DFT results

Formula & Space group & Theory & Result \\
\hline
Re3Mn & P63/mmc & r2SCAN meta-GGA & energy lowering from the most stable collinear to a non-collinear spin structure 0.0 meV per magnetic atom; energy gain of noncollinear order at fixed geometry 0.0 meV per magnetic atom; energy lowering from the most stable planar or collinear to a non-coplanar spin structure 0.0 meV per magnetic atom; stabilization energy of the most stable spin configuration found, collinear or not, relative to the trial's own configuration 0.0 meV per magnetic atom; resultant moment per magnetic site with spin orientations relaxed 0.00 Bohr magnetons; magnetisation μ₀M with spins free to rotate 0.00 T \\
NaMn2Ge2 & I4/mmm & r2SCAN meta-GGA & energy lowering from the most stable collinear to a non-collinear spin structure 0.0 meV per magnetic atom; energy gain of noncollinear order at fixed geometry 0.0 meV per magnetic atom; energy lowering from the most stable planar or collinear to a non-coplanar spin structure 0.0 meV per magnetic atom; stabilization energy of the most stable spin configuration found, collinear or not, relative to the trial's own configuration 0.0 meV per magnetic atom; resultant moment per magnetic site with spin orientations relaxed 0.00 Bohr magnetons; magnetisation μ₀M with spins free to rotate 0.00 T \\
TbReCo & Imma & r2SCAN meta-GGA & energy lowering from the most stable collinear to a non-collinear spin structure 0.0 meV per magnetic atom; energy gain of noncollinear order at fixed geometry 0.0 meV per magnetic atom; energy lowering from the most stable planar or collinear to a non-coplanar spin structure 0.0 meV per magnetic atom; stabilization energy of the most stable spin configuration found, collinear or not, relative to the trial's own configuration 0.0 meV per magnetic atom; EFM − E_min (minimum over collinear and non-collinear orders) 12 meV per magnetic atom \\
MnSnGeO6 & P312 & r²SCAN+U & energy lowering from the most stable collinear to a non-collinear spin structure 0.0 meV per magnetic atom; energy gain of noncollinear order at fixed geometry 0.0 meV per magnetic atom; energy lowering from the most stable planar or collinear to a non-coplanar spin structure 0.0 meV per magnetic atom; stabilization energy of the most stable spin configuration found, collinear or not, relative to the trial's own configuration 0.0 meV per magnetic atom; resultant moment per magnetic site with spin orientations relaxed 0.00 Bohr magnetons; magnetisation μ₀M with spins free to rotate 0.00 T \\